Calculated properties

r²SCAN predicts that Ga4P3N (#215) has a mixing energy relative to GaN and GaP in the F-43m structure of 168.7 meV/atom.
PBE gives Ga4PN3 (P-43m) a mixing energy relative to GaN and GaP in the F-43m structure of 199.6 meV/atom.